Computed values

luzonite Cu<sub>3</sub>AsS<sub>4</sub>, neutral copper monovacancy, site 2a at 0 0 0, Cu-rich by r²SCAN -> E<sub>f</sub> 0.61 eV
wurtzite gallium nitride, defect pair of a magnesium dopant on a gallium site and beryllium at an interstitial site by HSE06 (remark: shallow levels aren't counted) -> most favorable charge state for all E<sub>F</sub> from VBM to CBM 1 e
4H-silicon carbide, interstitial aluminum (Al<sub>i</sub>) diffusion, 1+ charge state by r²SCAN -> energy barrier for migration within the (0 0 1) plane 1.25 eV, upper bound on the 3D migration barrier 1.52 eV
Y<sub>2</sub>ScMgO (100) surface (space group P4/mmm, tetragonal), top layer YScO, then YMg and, on the other side, top layer YMg, then YScO by r²SCAN -> surface energy averaged over both terminations 1.08 J/m^2, mean surface stress (f<sub>xx</sub> + f<sub>yy</sub>)/2 (tension positive) 1.4 N/m
monoclinic calcium gallate, lithium dopant on a calcium site, site 4e at 0.46 0.24 0.15 by HSE06 -> (+2/+3) CTL above the VBM 0.35 eV, (+2/+3) CTL below the CBM 4.53 eV, (−1/0) CTL above the VBM 1.19 eV, (−1/0) CTL below the CBM 3.69 eV
Ca<sub>2</sub>P<sub>2</sub>Se<sub>6</sub> (010) surface (space group P2<sub>1</sub>/c, monoclinic), top layer Se, then Se and CaP, from the bulk band edges by r²SCAN -> E<sub>vac</sub> − E<sub>CBM</sub> 3.57 eV
olivine-type Mg<sub>2</sub>SiS<sub>4</sub> (121) surface (space group Pnma, orthorhombic), top layer S, then 2 S by r²SCAN -> Δz of surface S (positive away from the slab center) -0.11 Å
InGaAlSb<sub>3</sub> (010) surface (space group Imm2, orthorhombic), top layer InGaAlSb<sub>3</sub>, then InGaAlSb<sub>3</sub>, from the bulk band edges by HSE06 -> E<sub>vac</sub> − E<sub>CBM</sub> 3.94 eV